We ran r2SCAN on a Mn substitutional (MnW) in W (Im-3m) (remark: it's magnetic in only some functionals) and found that its relaxation volume in a 216-site supercell is -2.2 Å3, its separation between the defect atom and its nearest W neighbour is 2.75 angstrom, its QTAIM charge of the Mn defect atom is 0.38 e and its m_loc(Mn defect), sign relative to the total moment of the cell is 3.17 Bohr magnetons.